Calculated properties

At the r2SCAN level, ScTiB4 (space group No. 191) shows a density of 4.07 g/cm³, an energy above competing phases of 2 meV/atom, a cohesive energy of 6.59 eV/atom and a states at Fermi level of 0.24 per eV per atom.

According to r2SCAN, Ti2MoSi6 (space group No. 21) has a density of 4.85 g/cm³, an energy above competing phases of 12 meV/atom, a cohesive energy of 5.29 eV/atom and a states at Fermi level of 0.26 per eV per atom.

According to r2SCAN, Pd5ZnSe (space group No. 123) has a density of 10.25 g/cm³, an energy above competing phases of -15 meV/atom, a cohesive energy of 3.83 eV/atom and a states at Fermi level of 0.25 per eV per atom.

According to r2SCAN, ZrReSi (space group No. 62) has a density of 10.45 g/cm³, a cohesive energy of 6.66 eV/atom and a states at Fermi level of 0.739 per eV per atom.

According to r2SCAN, YPd4In6 (space group No. 187) (NSP calculation) has a density of 8.86 g/cm³, a cohesive energy of 3.74 eV/atom and a states at Fermi level of 0.374 per eV per atom.

At the r2SCAN level, K3U2O7 (space group I4/mmm) shows a density of 5.76 g/cm³, an energy above competing phases of 32 meV/atom and a cohesive energy of 5.75 eV/atom.

According to r2SCAN, SrTi2Nb2O6 (space group No. 123) has a density of 5.75 g/cm³, an energy above competing phases of 30 meV/atom, a cohesive energy of 6.59 eV/atom and a states at Fermi level of 0.15 per eV per atom.

At the r²SCAN+rVV10 level, MgHgZn2Se4 (space group No. 121) shows a density of 5.62 g/cm³, an energy above competing phases of 28 meV/atom and a cohesive energy of 2.90 eV/atom.

At the r²SCAN+rVV10 level, Ba6Bi3O2 (space group No. 139) shows a density of 6.17 g/cm³, an energy above competing phases of 64 meV/atom, a cohesive energy of 4.20 eV/atom and a states at Fermi level of 0.54 per eV per atom.

At the r2SCAN level, Mg5CdS6 (space group C2/m) shows a density of 3.26 g/cm³, an energy above competing phases of 26 meV/atom and a cohesive energy of 3.79 eV/atom.

According to r2SCAN, Sc4Ni2In5 (space group No. 55) has a density of 6.51 g/cm³, an energy above competing phases of 64 meV/atom, a cohesive energy of 3.88 eV/atom and a states at Fermi level of 0.57 per eV per atom.

At the r2SCAN level, Ca3Al2As4 (space group No. 15) shows a density of 3.61 g/cm³, an energy above competing phases of -23 meV/atom and a cohesive energy of 3.92 eV/atom. Measurements on it find a density of 3.71 g/cm³ (X-ray density, X-ray diffraction).